Simulation summary

Formula  Symmetry  Case  Method  Remark  Result
tetragonal LiCa2BiO  P4/mmm  -  DFT (PBEsol)  doubtful: the gap is so narrow that the bands may be inverted  hole eff. mass (directional harmonic avg.) 0.072 m₀
monoclinic IrSbP  P21/c  ε_biax = +3% in the (001) plane  SevenNet-0 (machine-learned potential)  -  average volume per atom 19.7 Å3/atom
monoclinic AlGa2P2Sb  Cm  ε_biax = +1% in the (100) plane  HSE06 hybrid DFT  -  calculated energy band gap 1.48 eV
orthorhombic ZnYGaSn  Pmmm  -  DFT-LDA  -  average volume per atom 19.5 Å3/atom